We ran DFT (r2SCAN) on Ba2AcSF5 in P4/nmm and found that its modulus of elasticity in shear is 32 GPa and its elastic modulus is 83 GPa.
We ran r2SCAN+rVV10 on PbThI6 in P-31c and found that its modulus of elasticity in shear is 6 GPa and its elastic modulus is 14 GPa.
When Ca2MnSnO6 in P21/c is calculated with r2SCAN+U, the modulus of elasticity in shear is 98 GPa and the elastic modulus is 248 GPa.
When Ag3In2(PO4)3 in C2/c is calculated with r2SCAN+rVV10, the modulus of elasticity in shear is 39 GPa and the elastic modulus is 103 GPa.
We ran r2SCAN+rVV10 on KNaHgTe in F-43m and found that its modulus of elasticity in shear is 10 GPa and its elastic modulus is 26 GPa.
We ran DFT (r2SCAN) on TiMo2Au in P4/mmm and found that its modulus of elasticity in shear is 84 GPa and its elastic modulus is 221 GPa.
We ran DFT (PBEsol) on MgIn2Te4 (magnesium indium telluride) in I-4 and found that its modulus of elasticity in shear is 13 GPa and its elastic modulus is 34 GPa.
When MgW2N4 in Pnnm is calculated with DFT (r2SCAN), the modulus of elasticity in shear is 70 GPa and the elastic modulus is 188 GPa.
We ran DFT (r2SCAN) on NaMgZnBeScSe5 in Pm and found that its modulus of elasticity in shear is 20.9 GPa and its elastic modulus is 55.4 GPa.
When Ti3Ag2N2 in R-3m is calculated with DFT (r2SCAN), the modulus of elasticity in shear is 64 GPa and the elastic modulus is 169 GPa.
When Li2Sc3Zr5N9 in Pm is calculated with DFT (r2SCAN), the modulus of elasticity in shear is 152 GPa and the elastic modulus is 365 GPa.
When BaPbAl4O2(BO3)4 in P-1 is calculated with DFT (r2SCAN), the modulus of elasticity in shear is 26 GPa and the elastic modulus is 67 GPa.
When Sn4SbTe3 in I4/mmm is calculated with r2SCAN+rVV10, the modulus of elasticity in shear is 24 GPa and the elastic modulus is 62 GPa.
We ran r2SCAN+U on LuBi3O6 in P1 and found that its modulus of elasticity in shear is 28 GPa and its elastic modulus is 73 GPa.
We ran DFT (r2SCAN) on BeSnAs2 in P-4m2 and found that its modulus of elasticity in shear is 45 GPa and its elastic modulus is 111 GPa.
We ran DFT (r2SCAN) on Lu2Bi2Hf3O12 in P-1 and found that its modulus of elasticity in shear is 69 GPa and its elastic modulus is 181 GPa.